DFT results

Formula; Space group; System; Functional; Remark; Result
Ti5In4Al; P4/mmm; -; r²SCAN; -; volume 18.5 Å³/atom
double perovskite Pr2NiMnO6; -; -; r2SCAN+U; -; bulk modulus 171 GPa
YTa2Ru3; P-3m1; -; r²SCAN; -; magnetic moment 0.00 μB/atom
RbKSn2O3; R-3m; (0001) slab; r2SCAN+rVV10; may be polar; surface energy 0.60 J/m2
BaSn3; P6_3/mmc; -; r²SCAN; -; bulk modulus 33 GPa
Nb5GaC2; Immm; (012) slab; r²SCAN; -; surface energy 2.43 J/m2
Mg2CoV2O8; Cmce; -; r2SCAN+U; -; "shear modulus 67 GPa; Young's modulus 171 GPa"
CsAsTeO6; P312; -; r²SCAN; -; magnetic moment 0.00 μB/atom